Simulation summary

Crystal & Symmetry & Case & Method & Remark & Result \\
\hline
PbPd$_{6}$Bi & Amm2 & - & r2SCAN & - & ρ$_{calc}$ 12.84 g cm⁻³; average distance from each atom to its closest neighbor 2.876 angstrom; unit-cell parameter a 8.166 angstrom; unit-cell edge length b 5.787 angstrom; cell parameter along the c axis 17.32 angstrom \\
Mo$_{3}$W$_{5}$ & Im$\bar{3}$m & on the lattice of Nb3W5 & r2SCAN & - & N(E) within ~0.2 eV of E$_{F}$ 0.483 states/eV per atom \\
Zn$_{3}$Hg$_{5}$Se$_{4}$Te$_{4}$ & Cm & P1 order with 50% unlike pairs & PET-MAD-S 1.6 (machine-learned potential) & - & atomic volume 30 Å3/atom \\
2H delafossite silver aluminium oxide & - & +1.2% shear strain between [11-20] and [1-100] & r2SCAN & - & strain-induced change in total energy 0.571 meV atom⁻¹; shearing stress 1.378 GPa \\
YbPd$_{2}$Pt & P4/mmm & - & r2SCAN & doubtful & atomic volume 17 Å3/atom \\
Mn$_{2}$Ru$_{5}$Co & P3m1 & - & SevenNet-l3i5 (machine-learned potential) & - & c$_{44}$ 60.15 GPa; Poisson's ratio ν$_{H}$ in the Hill approximation 0.322; longitudinal acoustic velocity (polycrystalline average) 5.709 km/s; transverse sound velocity v$_{t}$ of the polycrystalline aggregate 2.923 km/s; Debye temperature from elastic constants 406.0 K \\
PbH$_{3}$F & Pnma & - & HSE06+D3 & - & calculated band gap 5.6 eV \\
InSe & - & sheet, +0.8% uniaxial strain along a shortest lattice vector & r2SCAN & doubtful & hole effective mass (harmonic mean over directions) 4.438 m_0 \\